DFT results

Ge(100)-(2×1):F with one F per dimer atom, etch step (*Ge)2(*GeF)GeF + H2O(g) → (*Ge)2(*GeF)Ge(OH) + HF(g) (H2O replacing F), simulation cell of 1.28 nm² by HSE06-D3(BJ)//r2SCAN+rVV10 (remark: its k-points omit Γ, so the gap may be too wide) → calculated gap between the highest occupied and lowest unoccupied levels of the thin slab before reaction, including surface states 1.74 eV, energy of the highest occupied state of the initial slab, referenced to vacuum -7.59 eV, slab conduction band minimum (CBM) including surface states, relative to vacuum, before reaction -5.85 eV, calculated electronic gap of the thin slab model at the TS geometry, counting surface states 1.70 eV, calculated thin-slab band gap including surface states after the reaction step and removal of any gaseous product 1.74 eV, slab HOMO energy vs. vacuum after reaction, with any gas-phase product removed -7.22 eV